Crystal & Symmetry & Case & Theory & Remark & Result & measured \\
\hline
Li2TaNbO6 & R3 & - & LDA (VWN) & doubtful: it includes the strain energy of another functional's geometry & energy of mixing from LiNbO3 and LiTaO3 in the R-3 structure 0.634 meV/atom & - \\
TaTi3 & Fm-3m & - & PET-OMat-S (machine-learned potential) & - & formation energy 0.09 eV/atom & - \\
CuBa2O2Cl & R-3m & Pd_Cu defect, on 1 of 4 sublattice sites & GGA-PBE & doubtful: it includes the strain energy of another functional's geometry & substitution energy 0.90 eV & - \\
pyrite-type ZnSe2 & Pa-3 & - & HSE06@PBE & - & calculated widest gap near the Fermi level 1.585 eV; calculated gap between filled and empty levels 1.585 eV & - \\
C40 tantalum disilicide & - & - & GGA-PBEsol & - & calculated band gap 0.00 eV & band gap 0 eV (a metal, no gap) \\
AuBr (gold monobromide) & P4_2/ncm & - & HSE & - & calculated band gap 2.52 eV & - \\
In2AlP3 & I-4m2 & (100) surface, 6.1 Å film & PW91 & - & calculated smallest direct gap 0.786 eV & - \\
rock-salt barium monoxide(110) surface & - & d_slab = 6.0 Å & PBE+D4 & doubtful: it includes the strain energy of another functional's geometry & surface energy 1.10 J/m2 & - \\
Sn2MgO4 & Imma & V_O[0] defect (3-fold site), 28-atom host supercell, chemical potentials taken from the elemental phases & GGA-PBEsol & doubtful: it includes the strain energy of another functional's geometry & formation energy 3.41 eV & - \\
Pd3Rh2Fe5 & P4/mmm & - & PET-OMat-S (machine-learned potential) & - & volume 13.6 Å³/atom & - \\
Hf2GeSiO8 & I-4 & V_Hf[0] defect (site 1 of 2), 24-atom host supercell, chemical potentials taken from the elemental phases & MACE-MPA-0 (machine-learned potential) & - & formation energy 16.48 eV & - \\
Sc4CN3 & Pm-3m & - & GGA-PBEsol & - & formation energy -1.60 eV/atom & - \\
CuLiClBr & P3m1 & - & GGA-PBEsol & - & volume 20.8 Å³/atom & - \\
CdZnSeTe & P3m1 & Bi substituting for Cd (next to 4 Te), 1 in 8 & GGA-PBE & doubtful: the moment doesn't fit the electron count, so bands are partly filled on this k-mesh & net spin moment of the cell 0.693 μB; largest spin moment on one atom 0.398 μB & - \\
CdGeSn4S3Se3 & P2/m & - & PET-OMat-S (machine-learned potential) & - & shear modulus (Hill average) 22.99 GPa; Young's modulus (Hill average) 60.09 GPa; highest zone-centre vibration of the computed cell 190.9 cm⁻¹; Poisson's ratio (Hill average) 0.307; longitudinal speed of sound in a polycrystal 3.875 km/s; transverse speed of sound in a polycrystal 2.046 km/s & - \\
YCo2B2 & I4/mmm & Pd substituting for Co, 1 in 10 & r²SCAN & - & density of states within about 0.4 eV of the Fermi level 0.342 states/eV per atom & - \\